zinc-blende GeSi (F-43m), Na on Ge's site | r²SCAN (remark: this charge state isn't settled) | closest sodium–silicon distance, charge state +1 2.79 Å | sodium displacement from the lattice site in the +1 charge state 1.05 Å